Within PBEsol at r2SCAN's lattice, B on Ga's site next to Mn on Ga's site in wurtzite GaN in P63mc (charge 0, C1 symmetry, local vibrational mode: the 2nd highest of 9) (remark: may lie within the host's longitudinal optical band) is found to have a harmonic wavenumber of 740 cm-1.
Within HSE06 at r2SCAN's lattice, the C_O defect in rutile SnO2 in P4_2/mnm (charge -1, C2v symmetry, local vibrational mode: the only one, mainly a stretch of Sn-C) (remark: its lab check passed, but had no case like this) is found to have a harmonic wavenumber of 907 cm-1.
A C_Ge-Bi_Ge pair in Ge-I (at the measured lattice, charge 0, C3v symmetry, local vibrational mode: the highest of 2, 2-fold degenerate) was studied in RPBE (remark: the cell may be too small), where its harmonic wavenumber for a supercell of 64 lattice sites with single-k-point sampling equals 522 cm-1.
The band of the antisymmetric Pt-C stretch of CH3 bonded to Pt (2 modes per cell) at the reacting site after the step Pt(MeCp)Me3 → C9H15Pt* + H* (Pt(MeCp)Me3 dissociates at a C-H bond of the ring's methyl) on bare ruthenium (0001) substrate (supercell cross-section 1.0 nm²) was studied in rev-vdW-DF2 (remark: such values missed their lab check in r2SCAN+rVV10; the product may have lower forms), where its intensity-weighted band centre (harmonic) equals 543 cm-1.
A C_B-Be_B pair in h-BN (at the measured lattice, charge 0, Cs symmetry, local vibrational mode: the only one) was studied in GGA-PBEsol (remark: may lie within the host's longitudinal optical band), where its harmonic wavenumber equals 1555 cm-1.
The H_i defect in fluorite CaF2 (charge -1, Oh symmetry, local vibrational mode: the only one, 3-fold degenerate) was studied in PBEsol at r2SCAN's lattice, where its harmonic wavenumber equals 914 cm-1.
Within rev-vdW-DF2, the band of the bend of OH bonded to Hf and Si (mixed with the Si-O stretch of O bonded to Hf and Si; one mode per cell) at the reacting site before the step O-HfCl(OH)2* + H2O → O-Hf(OH)3* + HCl (earlier: HfCl4 binds at O-H and loses Cl as HCl, then H2O replaces the grafted group's Cl with OH, releasing HCl (twice)) on alpha-cristobalite SiO2 (101) surface carrying 4.9 × 10¹⁴ single silanols/cm² (supercell cross-section 1.6 nm²) (remark: such values missed their lab check in r2SCAN+rVV10) is found to have a harmonic wavenumber of 981 cm-1.
Within HSE06 at r2SCAN's lattice, a H_i-As_B pair in cubic BAs in F-43m (charge -1, C3v symmetry, local vibrational mode: the 2nd highest of 2, a bend or wag of H across its bond to As, 2-fold degenerate) is found to have a harmonic wavenumber for a supercell of 64 lattice sites with single-k-point sampling of 995 cm-1.